[r2SCAN with HSE06 band edges] tetragonal zirconia, interstitial Pd atom (remark: a lower state may be missing; less sure for a partly filled d or f shell; the host's gap may be too narrow): transition level above valence band (+2/+1) = 2.98 eV, transition level below conduction band (+2/+1) = 2.73 eV, transition level above valence band (+1/0) = 3.22 eV, transition level below conduction band (+1/0) = 2.49 eV
[DD-RSH-CAM] monoclinic hafnium oxide (space group P2₁/c), interstitial Mo atom (remark: a lower state may be missing; less sure for a partly filled d or f shell; an unsure finite-size correction; the carriers may be the host's own; a charge may not be stable; this method missed its lab check): transition level above valence band (+6/+5) = 0.73 eV, transition level below conduction band (+6/+5) = 6.05 eV
[DD-RSH-CAM] zeta-niobium pentoxide, substitutional Y impurity at the Nb site: transition level above valence band (0/-2) = 2.21 eV, transition level below conduction band (0/-2) = 2.75 eV
[r2SCAN with HSE06 band edges] 4H-silicon carbide, substitutional Li impurity at the C site, lattice site of multiplicity 2 and Wyckoff letter a, bonded to 4 Si, bond lengths averaging 1.89 Å (remark: a charge may not be stable; the host's gap may be too narrow): transition level above valence band (+1/0) = 2.08 eV, transition level below conduction band (+1/0) = 1.06 eV, transition level above valence band (0/-1) = 2.27 eV, transition level below conduction band (0/-1) = 0.87 eV
[r2SCAN+rVV10] an adatom of F on free-standing monolayer h-BN (remark: such values missed their lab check): transition level above valence band (0/-1) = 1.09 eV, transition level relative to the vacuum level (0/-1) = -4.95 eV
[HSE] monoclinic gallium oxide, substitutional Cr impurity at the Ga site, 4i site, CN = 6 (O), mean d = 2.00 Å (remark: less sure for a partly filled d or f shell; the host's gap may be too narrow; this method missed its lab check): transition level above valence band (+1/0) = 1.22 eV, transition level below conduction band (+1/0) = 3.01 eV
[DD-RSH-CAM] monoclinic ordered Hf₀.₅Zr₀.₅O₂ (space group P2₁), substitutional As impurity at the Zr site, alloy with ordered site occupancies (remark: this method missed its lab check): transition level above valence band (+1/-1) = 3.27 eV, transition level below conduction band (+1/-1) = 3.48 eV
[r2SCAN+rVV10 with HSE06 band edges] cristobalite-like germanium diselenide (space group I-42d), substitutional P impurity at the Ge site (remark: this method missed its lab check): transition level above valence band (+1/-1) = 1.47 eV, transition level below conduction band (+1/-1) = 0.91 eV
[r2SCAN+rVV10 + spin-orbit coupling] vanadium substituting for W next to a vacancy of Se in an isolated, free-standing 2H-WSe₂ monolayer (remark: a carrier spreads over the cell; such values missed their lab check): transition level above valence band (0/-1) = 0.36 eV, transition level below conduction band (0/-1) = 1.06 eV, transition level relative to the vacuum level (0/-1) = -4.73 eV
[r2SCAN+rVV10] Te_Mo point defect in suspended monolayer 2H-MoTe₂ (remark: such values missed their lab check): transition level above valence band (+2/+1) = -0.54 eV, transition level below conduction band (+2/+1) = 1.71 eV, transition level relative to the vacuum level (+2/+1) = -5.62 eV, transition level above valence band (+1/0) = 0.07 eV, transition level below conduction band (+1/0) = 1.10 eV, transition level relative to the vacuum level (+1/0) = -5.01 eV
[r2SCAN+rVV10 + spin-orbit coupling] V_Mo vacancy in freestanding 1L-MoS₂ (2H phase) at biaxial strain ε = +4% (tensile) (remark: such values missed their lab check): transition level above valence band (-1/-2) = 1.46 eV, transition level below conduction band (-1/-2) = -0.58 eV, transition level relative to the vacuum level (-1/-2) = -4.44 eV
[HISS] bixbyite indium oxide (space group Ia-3), substitutional Mo impurity at the In site, 6-fold O-coordinated In site, mean distance 2.19 Å, total magnetic moment 0 μB for q = +3 and 1 μB for q = +2 (remark: this method missed its lab check): transition level above valence band (+3/+2) = 1.81 eV, transition level below conduction band (+3/+2) = 1.74 eV